Calculated properties

With optB88-vdW on rev-vdW-DF2 geometries, we obtain for an ordered monolayer of the amine C4H11N (R-NH2 → RNH2*, R = butyl) on pristine Ni(111) (2-molecule cell, 5.5 molecules/nm²) (remark: not checked against measurements; noisy by about 0.05 eV) a work function of the uncoated surface of 5.38 eV.
With harmonic transition-state theory on rev-vdW-DF2, we obtain for the reaction Rh(C2H4)2(Cp)* → Rh(C2H4)2* + (Cp)* on Rh(111) precovered with 1.9 (Cp) per nm² (slab cell with a surface area of 1.57 nm²) (remark: this method missed its lab check on clean surfaces' barriers; only an estimate, as no saddle converged; may be too fast, as any rise to the separated fragments isn't counted) a log10 of the forward rate constant in s⁻¹ (200 °C) of 4.5, a log10 of the forward rate constant in s⁻¹ (300 °C) of 6.0 and a log10 of the forward rate constant in s⁻¹ (400 °C) of 7.0.
With rev-vdW-DF2 on r2SCAN+rVV10 geometries, we obtain for the reaction Ca-O + HF → Ca-F + H-O of one molecule with one Ca-O bond in CaMgSi₂O₆ in the amorphous state (avg. over 3 typical bond sites) (remark: the same calculation in r2SCAN+rVV10 missed its lab check on reaction energies; a learned potential made the glass; the search is unsure in glasses with a metal; many such bonds gave no path; at some sites the attacked bond doesn't fully break; at some sites it includes a lasting rearrangement of the glass) a reaction energy (from the free gas and the empty glass, negative if favourable) of -0.03 eV.
With PBE0-D3(BJ)/SMD//B3LYP-D4 with 12 explicit outer waters, we obtain for the reaction [Hf(OH)₆]²⁻ + C₇H₆O₃ ⇌ [Hf(C₇H₄O₃)(OH)₄]²⁻ + 2 H₂O in aqueous solution (ligand, in any protonation state: salicylate) (remark: not checked against measurements, and ωB97M-V/SMD's mean absolute error on binding constants is 2.5 log units; a structure keeps a stray imaginary mode) a log10 of the equilibrium constant at 25 °C of 13.6.
Calculations on near-interfacial H_i defect in an a-La₂O₃/a-SiO₂ stack (d = 4.0 Å from interface 1 into a-La₂O₃, first shell: 1 La / 1 O (charge +1), 3 La (charge -1)) with HSE06 (remark: one site in one model; a metastable level; the H stays a proton, with its electrons on the stack's own atoms; a charge may be bound only by the small cell; this method missed its lab check) yield a vertical level above valence band of amorphous La2O3 (charge 0 to +1) of 2.97 eV, a relaxation energy after the vertical transition (charge 0 to +1) of 1.15 eV and a mass-weighted displacement ΔQ between the charge states (+1/0) of 5.0 amu^½ Å.
Calculations on subsurface N interstitial at the Si-terminated PtSi(011) surface (axis order b < a < c, 1.3 nm⁻² of N, most stable site (depth ≤ 2.37 Å)) with r2SCAN+rVV10 on rescaled rev-vdW-DF2 geometries (remark: the same calculation in rev-vdW-DF2 missed its lab check on pure metals; a whole plane shifted sideways, so it may depend on the slab's size) yield an absorption energy (N taken from gaseous NH3 minus 3/2 H2, negative if exothermic) of 2.09 eV.
Calculations on thermal atomic layer deposition of TiSi₂ from Ti(C₆H₆)₂ followed by Si₂Cl₆ and then H₂ on the Si/Ti-terminated (131) surface of C54-TiSi₂ (indexed with a < b < c) (doses: 10 Pa for 2 s then 100 Pa for 10 s then 100 Pa for 10 s, with 5 s purges) with a mean-field microkinetic model on r2SCAN+rVV10//rev-vdW-DF2 (worse than guessing on published processes) (remark: this model missed its lab check; the model has no sink for the precursor's carbon, so any that stays limits growth; self-limited growth, off the film's composition) yield a net Si growth per cycle (400 °C) of 0.00 atoms/nm² and a net Ti growth per cycle (400 °C) of 1.5 atoms/nm².
With LAK on r2SCAN geometries, we obtain for an O atom (bonded to 2 Ga and 2 Zn; 2.77 Å from the defect) at interstitial H (charge +1; as a hydroxyl; nearest metals Zn at 2.3 Å, Ga at 2.4 Å, Ga at 2.9 Å, Zn at 3.0 Å and Ga at 3.1 Å) in amorphous gallium zinc oxide with an atomic Ga:Zn ratio of 2:1 (remark: such values missed their lab check; a learned potential made the glass; includes a lasting rearrangement of the glass) a quadrupole coupling C_Q of ¹⁷O of 2.23 MHz.
Calculations on an O atom (neighbours Ga at 1.97 Å (which has 5 O), Ga at 1.99 Å (6 O), In at 2.16 Å (6 O), In at 2.17 Å (6 O)) in a-InGaZnO (In:Ga:Zn = 1:4:1) (pristine, quenched model 4, 1 eV broadening, energies calibrated against the measured ZnO peak) with LAK with a full core hole on r2SCAN geometries (remark: not checked against measurements; a learned potential made the glass) yield a peak cross-section of the O K-edge absorption (1st of 5 peaks) of 0.88 Mb, a peak cross-section of the O K-edge absorption (2nd of 5 peaks) of 0.73 Mb, a peak cross-section of the O K-edge absorption (3rd of 5 peaks) of 0.69 Mb, a peak cross-section of the O K-edge absorption (4th of 5 peaks) of 0.76 Mb and a peak cross-section of the O K-edge absorption (5th of 5 peaks) of 0.42 Mb.
With RPBE, we obtain for F diffusion along the Si-terminated 3C-SiC(111)/Ir(111) coincidence interface (lattices matched 4:3 by surface cells, in-plane rotation 30°, SiC lattice strained to fit by 1.9% and 1.9%) (remark: the same calculation in r2SCAN missed its lab check; an idealized interface) an energy of the substitutional F above the most stable state of F there of 0.00 eV, an energy of the pair of substitutional F and a vacancy on Ir sites above the most stable state of F there of 0.01 eV and an energy of the interstitial F above the most stable state of F there of 1.47 eV.
Calculations on the etch step (*Si)2SiI2 → the surface without it + SiI2(g) (SiI2 leaving; once the site has reacted with 1 HI) on (2×1)-reconstructed Si(100) surface with each dimer atom capped by a single H (A_cell = 1.18 nm²) with r2SCAN+rVV10 yield a zero-point correction to the reaction energy (to the separated products) of -0.08 eV.
Calculations on the aqueous cleavage of the Ge-Ge bond of GeH(OH)2-GeH3 (a cluster model of germanium) by water (helped by H3PO4) (3 further explicit waters, etchant at 1 mol/L, direct path with no adduct) with r2SCAN-D4/SMD//B3LYP-D4 (remark: this method missed its lab check; ωB97M-V's barriers for Ge and SiGe are far above those from measured etch rates) yield a Gibbs energy barrier at 25 °C (largest rise from the reactants or any minimum reached first) of 141.3 kJ/mol and a log10 of the Eyring rate per bond in s⁻¹ (25 °C, 1 mol/L of etchant) of -12.0.